PBEsol on HSE06 geometries run on diamond-cubic Ge (space group Fd-3m), In on Ge's site next to N on Ge's site, at the measured lattice, charge -1, spin 1/2, about C3v symmetry, nucleus: Ge with 4 Ge at 2.44 to 2.50 Å, 2.5 Å from the atom with the most spin, mean of 6 alike (remark: the cell is far too small for this state; sensitive to the k-mesh; rough, as it's sensitive to the k-mesh; the isotropic part lacks core polarization) finished: a_iso(⁷³Ge) = -12.2 MHz, b(⁷³Ge) (hyperfine tensor with A∥ = a + 2b) = -0.45 MHz